Simulation summary

When LiZnGaSe3 (Cm) is calculated with r2SCAN+rVV10, the ρ is 4.62 g/cm³, the E_compound − E_competing phases is 17 meV atom⁻¹ and the energy of cohesion is 3.36 eV atom⁻¹.

When Zr3Ag4 (I4/mmm) is calculated with r2SCAN, the ρ is 8.56 g/cm³, the E_compound − E_competing phases is 8 meV atom⁻¹, the energy of cohesion is 4.17 eV atom⁻¹ and the DOS at the Fermi level is 0.41 per eV per atom.

When MnFe₇ (I4/mmm, No. 139) is calculated with r2SCAN, the ρ is 7.59 g/cm³, the E_compound − E_competing phases is 59 meV atom⁻¹, the energy of cohesion is 4.43 eV atom⁻¹ and the DOS at the Fermi level is 0.66 per eV per atom.

We ran r2SCAN on PoO₂ (Fm-3m, No. 225) and found that its ρ is 9.87 g/cm³, its E_compound − E_competing phases is 73 meV atom⁻¹ and its energy of cohesion is 3.63 eV atom⁻¹. Experiment gives it a density of 8.9 g/cm³.